First-principles data

NiCu3 (space group R-3m, rhombohedral) / r²SCAN / plasma frequency 6.48 eV / Fermi velocity vF (rms) 6.17 ×10⁵ m/s / λ × ρ0 7.41 ×10⁻¹⁶ Ω m² / smallest principal plasma frequency 6.44 eV / maximum Drude plasma frequency 6.56 eV / figure of merit ρλ along the optimal transport axis 6.49 ×10⁻¹⁶ Ω m²